Calculated properties

At the HSE06 on r²SCAN geometries level, an O atom (bonded to 1 Ga and 3 Zn; 2.80 Å from the defect) at an O vacancy holding one H (charge -1; as H on metal; the missing O was bonded to 2 Ga and 1 Zn; nearest metals Zn at 1.6 Å, Ga at 1.8 Å, Zn at 3.0 Å, Ga at 3.2 Å and Zn at 3.3 Å) in gallium zinc oxide (amorphous, 1 Ga per 2 Zn) (remark: such values missed their lab check; a learned potential made the glass; metals trap two of the electrons, and in HSE06 such forms are almost never as stable as charge +1) shows a quadrupole coupling C_Q of ¹⁷O of -2.18 MHz. At the r2SCAN level, an O atom (bonded to 3 In at 2.08 to 2.14 Å) in amorphous InGaZnO4 (defect-free, quenched sample 2) (remark: such values missed their lab check; a learned potential made the glass) shows a quadrupole coupling C_Q of ¹⁷O of 4.91 MHz and a field-gradient asymmetry η of 0.47. According to HSE06 on r²SCAN geometries, an O atom (bonded to 1 In and 2 Ga; to 2 In and 2 Ga without the defect; 2.89 Å from the defect) at an O vacancy (charge +2; the missing O was bonded to 2 In, 1 Ga and 1 Zn; nearest metals In at 2.1 Å, Ga at 2.2 Å, Zn at 2.5 Å, Zn at 3.6 Å and In at 3.6 Å) in amorphous In-Ga-Zn oxide (In:Ga:Zn = 1:3:2) (remark: such values missed their lab check; a learned potential made the glass) has a quadrupole coupling C_Q of ¹⁷O of 6.87 MHz. According to HSE06 on r²SCAN geometries, an O atom (bonded to 2 In and 1 Ga; 2.74 Å from the defect) at an O vacancy holding one H (charge -1; as H on metal; the missing O was bonded to 1 Ga and 2 Zn; nearest metals Zn at 1.6 Å, Ga at 1.6 Å, Zn at 2.2 Å, Zn at 2.6 Å and In at 3.3 Å) in amorphous indium gallium zinc oxide with an atomic ratio of In:Ga:Zn = 2:1:1 (remark: such values missed their lab check; a learned potential made the glass; the structure isn't a minimum in HSE06; it may ionize in a larger cell; metals trap two of the electrons, and in HSE06 such forms are almost never as stable as charge +1) has a quadrupole coupling C_Q of ¹⁷O of 6.48 MHz. According to r2SCAN, an O atom (bonded to 1 In and 2 Ga; 3.63 Å from the defect) at interstitial H (charge +1; as a hydroxyl; nearest metals Ga at 2.3 Å, Zn at 2.4 Å, Ga at 2.5 Å, Zn at 2.7 Å and Ga at 2.9 Å) in amorphous indium gallium zinc oxide with an atomic ratio of In:Ga:Zn = 1:2:1 (remark: such values missed their lab check; a learned potential made the glass) has a quadrupole coupling C_Q of ¹⁷O of 6.78 MHz and a field-gradient asymmetry η of 0.28. According to r²SCAN with semicore states, an O atom (bonded to 4 In at 2.10 to 2.23 Å) in amorphous In<sub>2</sub>O<sub>3</sub> (defect-free quenched configuration #3) (remark: such values missed their lab check; a learned potential made the glass) has a quadrupole coupling C_Q of ¹⁷O of 2.48 MHz. At the r2SCAN level, an O atom (bonded to 1 In, 1 Ga and 1 Zn at 1.80 to 2.14 Å) in amorphous indium gallium zinc oxide with an atomic ratio of In:Ga:Zn = 3:1:2 (defect-free quenched configuration #3) (remark: such values missed their lab check; a learned potential made the glass) shows a quadrupole coupling C_Q of ¹⁷O of 4.90 MHz and a field-gradient asymmetry η of 0.50. At the r2SCAN level, an O atom (bonded to 3 In and 1 Ga at 1.88 to 2.24 Å) in amorphous indium gallium zinc oxide with an atomic ratio of In:Ga:Zn = 10:1:1 (defect-free quenched configuration #1) (remark: such values missed their lab check; a learned potential made the glass; the sign means little, as η is near 1) shows a quadrupole coupling C_Q of ¹⁷O of 2.31 MHz and a field-gradient asymmetry η of 0.97.